[r²SCAN+rVV10] clean Ru(0001), surface Ru atom (bonded to 9 Ru, and to As of the adsorbate; 0.1 Å above the adsorbate-free surface's top heavy atom) beside intact adsorbed AsH3, coverage 0.99 per nm² (remark: at best metastable, as a reacted form is lower): shortest Ru-Ru bond distance = 2.63 Å, length of the longest ruthenium–ruthenium bond = 2.72 Å, Ru(surface)-As(adsorbate) bond distance = 2.42 Å